## free-standing (100) slab of nonpolar orthorhombic (Pbcn) ZrO<sub>2</sub> with 6 cation layers, Miller indices referred to a 5.0 × 5.6 × 5.2 Å cell, 1 HF adsorbed per 29 Å² surface cell on each side
r2SCAN+rVV10 results
remark: not checked against measurements; the Pbcn crystal isn't quite a minimum
average cation Bader charge in cation layer 1 from the surface (averaged over both surfaces): 2.66 e
average cation Bader charge in cation layer 2 from the surface (averaged over both surfaces): 2.67 e
average cation Bader charge in cation layer 3 from the surface (averaged over both surfaces): 2.68 e